Computed values

Compound & Symmetry & Theory & Result \\
\hline
Ag$_4$SnTe$_5$ & No. 87 & r²SCAN+rVV10 & color coordinate L* 73; CIELAB a* 4; CIELAB b* 15; chroma (C*$_{ab}$) 15 \\
C$_{14}$H$_{20}$CoSi$_2$ & No. 4 & HSE06 & magnitude of the largest Co magnetic moment within atomic spheres 0.89 μB \\